| Compound | Space group | Case | Method | Density of states N(E) averaged over approximately EF ± 0.2 eV [states/eV per atom] | DOS spin polarization near EF [%] | Maximum atom-resolved spin moment [Bohr magnetons] |
|---|---|---|---|---|---|---|
| PtU2C2 | I4/mmm | (110) facet, 4.9 Å thick film | DFT (PBEsol) | 2.309 | 82.48 | 1.306 |